Computed values

Crystal & Space group & Case & Functional & Remark & Result \\
\hline
layer of H atoms adsorbed on stepped Ru(101̄5) & - & H coverage of 9.9 atoms/nm² & BEEF-vdW on rescaled rev-vdW-DF2 geometries & the same calculation in rev-vdW-DF2 missed its lab check on pure metals & mean adsorption energy per H atom relative to gaseous ½ H₂, negative if exothermic -0.39 eV \\
the fourth intermediate in the aqueous cleavage of the Si-N bond of Si(NH2)2-NH in the ring Si(NH2)2NH(SiH2NH)3 (a cluster model of silicon nitride) by water (helped by H3PO4) & - & 3 further explicit waters, etchant at 1 mol/L, associative path; at this point: adduct & ωB97M-V/SMD//B3LYP-D4 & - & Wiberg bond order between the central Si and the leaving N 0.62; q_IAO(central Si) 1.69 e; intrinsic atomic orbital (IAO) charge of the departing nitrogen -1.15 e \\
amorphous mixed oxide of indium, gallium and zinc in the atomic proportions 2:1:2 & - & O atom (bonded to 4 Zn; 3.50 Å from the defect) at an O vacancy holding one H (charge +1; as H on metal; the missing O was bonded to 1 Ga and 3 Zn; nearest metals Zn at 2.0 Å, Zn at 2.2 Å, Ga at 2.3 Å, Zn at 2.7 Å and Zn at 3.3 Å) & LAK on r²SCAN geometries & such values missed their lab check; a learned potential made the glass & oxygen-17 quadrupolar coupling C_Q -2.09 MHz \\
fluorinated monoclinic HfO₂(001) with 7.6 bridging F per nm² & - & recoil ejection of HfF2 from the surface, HfF₂ kicked as a unit along the outward surface normal, shared ligands included, bound by 4 Hf-O and 2 F-Hf bonds, Hf 1.13 Å below the topmost atom, 1.06 nm² supercell, T = 0 K & RPBE on r²SCAN geometries & not checked against measurements & unrelaxed removal energy of neutral HfF₂ (all atoms fixed) 14.77 eV \\
Al₃N₄Y & Cm & Pb_Al defect, ordered compound, not a random alloy, Wyckoff site 2a, 4 × N at d_avg = 1.96 Å & HSE06 hybrid DFT & a further charge may be stable; this method missed its lab check & maximum stable charge state 1 e \\
Si(100)-(2×1), with one F on each dimer atom & - & etch step (*Si)GeF3 + F2(g) → *SiF + GeF4(g) (F2 breaking the last Ge-Si back bond; once the site has reacted with 2 F2; Ge in place of the reacting Si atom), 1.18 nm² cell & r²SCAN+rVV10 & not checked against measurements & pre-reaction adsorption energy, negative for a bound state -0.17 eV \\
GeO₂ glass & - & reaction Ge-O + CH3OH → Ge-OCH3 + H-O of one molecule with one Ge-O bond, transition state of the reaction at one 1.77 Å bond chosen for a low-energy saddle point, where the Ge under attack has 4 O neighbours and the leaving O has 2 Ge, its other bond lying at 124° to this one & r²SCAN+rVV10 & a learned potential made the glass & net Bader charge of the germanium atom under attack 2.49 e; Bader charge of the leaving oxygen -1.29 e; q_Bader(O of the molecule) -1.17 e; Bader charge on the transferred H atom 0.64 e \\
α-aluminum(III) oxide & - & Re_Al defect, charge -1, spin 1/2, about C1 symmetry, nucleus: Al with 6 O at 1.81 to 2.00 Å, 3.28 Å from the atom with the most spin & HSE06 hybrid DFT & the isotropic part lacks core polarization & a_iso(²⁷Al) 9.77 MHz; ²⁷Al dipolar hyperfine coupling b (A_∥ = a_iso + 2b) 0.79 MHz \\